Computed values

MgRh6P4 [P-6m2] / r2SCAN / magnetization M 0.00 μ_B/atom
Rb3Mo2Cl9 [R3m] / r2SCAN+U+rVV10 / magnetization M 0.00 μ_B/atom
KLaGeS4 [P2_1] / r2SCAN+rVV10 / magnetization M 0.00 μ_B/atom
YbMnSi [P4/nmm] / r2SCAN / magnetization M 0.00 μ_B/atom